DFT results

When Cr2GaB [P63/mmc] is calculated with PET-OMat-S (machine-learned potential), the lowest optical phonon at the zone centre (negative if imaginary) is 98.67 cm⁻¹.
We ran PBEsol on rhombohedral GeNb3C3Sn [R3m, rhombohedral] (remark: without LO-TO splitting) and found that its top optical phonon is 620 cm-1.
We ran r²SCAN+SOC on W3NbSi8 [P4/mmm] and found that its energy of formation is -0.32 eV/atom.
When orthorhombic In4NAs3 [Amm2, orthorhombic] is calculated with HSE06, the volume is 24.8 Å³/atom.